DFT results

monoclinic Al₇BN₈ (Cm), Ce_B defect, alloy with an ordered atomic arrangement by r2SCAN -> minimum Ce–N interatomic distance in charge state +1 2.19 Å, Ce displacement from the ideal lattice site, charge state +1 0.15 Å, minimum Ce–N interatomic distance in charge state 0 2.28 Å, Ce displacement from the ideal lattice site, charge state 0 0.13 Å, minimum Ce–N interatomic distance in charge state -2 2.26 Å, Ce displacement from the ideal lattice site, charge state -2 0.10 Å
GaAl7N8 (Cm), Li on Ga's site, an ordered alloy by r2SCAN -> minimum Li–N interatomic distance in charge state -1 1.95 Å, Li displacement from the ideal lattice site, charge state -1 0.21 Å, minimum Li–N interatomic distance in charge state -2 2.00 Å, Li displacement from the ideal lattice site, charge state -2 0.01 Å
baddeleyite-type HfO₂, Al_Hf-W_Hf associate, ground-state configuration in each charge state by DD-r2SCAN (remark: its two charges lie on unlike sites or axes; not checked against measurements) -> (+1/0) thermodynamic transition level above the valence band edge 3.56 eV, linear pressure coefficient of ε(+1/0) − E_VBM 6 meV/GPa, pressure coefficient of the (+1/0) transition level relative to the conduction band, as depth below the CBM 2 meV/GPa
cubic Al₃Sc (Pm3̄m), random substitution of scandium by hafnium, 48% of Sc sites, equivalent to 12.0 per 100 total lattice sites by PBEsol -> atomic RMSD from ideal lattice sites 0.01 Å, maximum principal strain of any cell against the equal-volume ideal crystal, uncertainty up to 2 percentage points 0.2 %
(Al, Ta)-codoped t-Hf₀.₅Zr₀.₅O₂ (P42/nmc) with dopants on 6.25% and 6.25% of cation sites, respectively, epitaxially strained to the (001) plane of the polar phase at +2% biaxial strain, in its own lowest-energy orientation, single Hf₁₄Zr₁₄Al₂Ta₂O₆₄ SQS by LDA (remark: the same calculation in r2SCAN+rVV10 missed its lab check; the tetragonal cell is distorted, and is tetragonal only on average) -> excess energy over the monoclinic thin film 83.7 meV per formula unit
β-Si₃N₄(0001) (NH₂: 6.0/nm², NH: 6.0/nm²), reaction N-H* + Ge(NMe2)4 → N-Ge(NMe2)3* + HNMe2 (first ligand exchange), computational cell spanning 1.50 nm^2 by r2SCAN+rVV10 -> vacuum-aligned highest occupied eigenvalue of the slab in the final state without any gas-phase product -4.47 eV, vacuum-aligned lowest empty level of the slab after reaction and purge of any gaseous product -0.66 eV, change in outward dipole moment per cell from the pre-reaction to the post-reaction surface (any gaseous product removed) -0.19 e Å
a-Ga-Zn-O (cation ratio Ga:Zn = 1:2), Zn atom (neighbours O at 1.96, 2.03, 2.09, 2.19 and 2.42 Å; nearest metal Zn at 2.79 Å), quenched structure 7, no defects by r2SCAN ΔSCF (remark: not checked against measurements; a learned potential made the glass) -> Zn 2p binding energy relative to the average for zinc in the defect-free film 0.29 eV
the reaction CHNH2* → CNH2* + H* on Al-terminated NiAl(100) by harmonic transition-state theory on optB88-vdW//rev-vdW-DF2 (remark: the same calculation in rev-vdW-DF2 missed its lab check on barriers) -> log10 of the rate constant of the forward reaction in s⁻¹ at 200 °C 0.6, log10 of the rate constant of the forward reaction in s⁻¹ at 300 °C 3.0, log10 of the rate constant of the forward reaction in s⁻¹ at 400 °C 4.7, log10 of the reverse rate constant in s⁻¹ at 300 °C, per site at unit coverages 6.6
3C-CSi (F4̄3m), Cd_Si defect, defect charge of -2 by PBEsol (partly with r2SCAN force constants) + T-matrix (remark: not checked against measurements; the defect's scattering is probably a little low; a charged defect's resonance can depend on the cell's size; from a small supercell, whose images affect the defect strongly) -> lowest resonant phonon-scattering frequency, sharp or broad, from the scattering phase shifts 3.9 THz
single In adatom at a square-microfacet (A-type) step on the Cu(111) surface by PBEsol (remark: the same calculation in r2SCAN+rVV10 missed its lab check on metal adatoms) -> E_ads(step foot) relative to the gas-phase atom (negative = exothermic) -3.504 eV
α-quartz O₂Si, Zr_Si-Fᵢ associate, charge 0, spin 1/2, about C1 symmetry, nucleus: Si with 4 O at 1.61 to 1.63 Å, 3.53 Å from the atom with the most spin by HSE06 -> spin density integrated over the atom's Voronoi cell 0.000 electrons
amorphous In-Ga-Zn-O (In:Ga:Zn = 3:1:1), nearest metal to an H on metal at an O vacancy holding one H (charge -1; with two electrons trapped on metals) by HSE06 ΔSCF on r2SCAN geometries (remark: not checked against measurements; a learned potential made the glass; without the cell's charged background, about 0.2 eV higher per unit of positive charge; most sites may ionize in a larger cell; some sites include a lasting rearrangement of the glass; most sites are probably less stable than at charge +1) -> relative In 3d binding energy (In mean in the defect-free film set to zero), mean across the 4 sites with 4 O + 1 H coordination -0.06 eV, relative In 3d binding energy (In mean in the defect-free film set to zero), mean across the 6 sites with 5 O + 1 H coordination -0.03 eV